Simulation summary

HSE06+D3 predicts that a neutral Se-on-S antisite defect (site 2 of 2) in Mo3WS4Se4 (P-6m2) (36-atom cell) has an average outward relaxation of the first-neighbor shell around the defect of 0.040 Å and a largest atomic shift in the host crystal of 0.045 Å. r²SCAN predicts that a neutral Ba vacancy (9-fold site) in Ba3Sc2O7 (I4/mmm) (60-atom cell) has an average outward relaxation of the first-neighbor shell around the defect of 0.188 Å and a largest atomic shift in the host crystal of 0.289 Å.